Simulation summary

GGA-PBEsol run on hexagonal TiSe (P6₃/mmc), +1.2% biaxial strain parallel to (0001) finished: near-Fermi-level density of states (DOS, window half-width ≈ 0.2 eV) = 0.635 states/eV per atom, ΔE vs. the undeformed cell = 2.872 meV per atom, average in-plane normal stress (+ tensile, − compressive) = 2.133 GPa